a collision-limit estimate on PBE0-D3(BJ) run on the gas-phase reaction Ti(CF3)(OMe)3 → Ti(CF3)(OMe)2 + OMe (remark: not checked against measurements; a species has a lower, rearranged form) finished: upper bound on log10(k∞/s⁻¹) at 200 °C = -23.6, upper bound on log10(k∞/s⁻¹) at 300 °C = -16.0, upper bound on log10(k∞/s⁻¹) at 400 °C = -10.6